Calculated properties

formula, case, functional, result
first transition state in the aqueous cleavage of the Si-N bond of Si(OH)3-N(SiH3)2 (a cluster model of silicon nitride) by HF2⁻ with NH4⁺, "3 further explicit waters, etchant at 1 mol/L, its parts already together, associative path; at this point: Si-F forms and H transfer", B3LYP-D4/C-PCM, silicon–nitrogen separation along the bond to the leaving group 1.725 angstrom; modulus of the imaginary frequency ωi 130 1/cm; length of the forming Si–F bond 2.310 angstrom; attack angle relative to the bond to the leaving group 81 degrees
sixth transition state in the aqueous cleavage of the Si-N bond of Si(NH2)3-N(SiH3)2 (a cluster model of silicon nitride) by HF with HCl, "3 further explicit waters, etchant at 1 mol/L, its parts already together, associative path; at this point: Si-N breaks", B3LYP-D4/C-PCM, silicon–nitrogen separation along the bond to the leaving group 2.451 angstrom; modulus of the imaginary frequency ωi 97 1/cm
Si(NH₂)₃-NH₂ (silicon nitride cluster model) + H₃PO₄ in water at the first intermediate of Si-N cleavage, "3 further explicit waters, etchant at 1 mol/L, associative path; at this point: adduct", B3LYP-D4/C-PCM, silicon–nitrogen separation along the bond to the leaving group 1.707 angstrom; length of the new Si-O bond 1.679 angstrom; entering group–reaction centre–leaving group bond angle 117 degrees
gas-phase reaction Si(OCH3)3(CH2CH2CH3) + cyclo[NHSiH2NHSiH2] → Si(OCH3)2(CH2CH2CH3)(cyclo[NSiH2NHSiH2]) + CH3OH, second reactant: a molecular model of a silazane ring of two Si; surface modeled: silicon nitride, ωB97X-D3(BJ), length of the newly formed Si–N bond in the first product 1.70 angstrom; first-product Mayer bond order for the newly created Si–N bond 1.13; partial charge on the reaction-site silicon of the first product (Hirshfeld) 0.50 e; r(H–O) for the bond formed in the second product 0.96 angstrom; MBO(H–O) for the new bond in the second product 0.98